{"formula": "monoclinic hafnia", "sg": "P2_1/c", "case": "complex of Hf-site Lu and Cu in an interstitial position, charge -1, spin 1/2, about C1 symmetry, nucleus: Hf with 7 O at 2.03 to 2.28 Å, 4.31 Å from the atom with the most spin", "xc": "hybrid DFT (HSE06)", "remark": "hardly checked against measurements for such a metal; this charge is never the stable one; the orbital term is left out, and may be large; the isotropic part lacks core polarization", "¹⁷⁷Hf Fermi contact hyperfine interaction [MHz]": 41.2, "¹⁷⁷Hf dipolar HFC A_dip (A∥ = A_iso + 2A_dip) [MHz]": 1.17}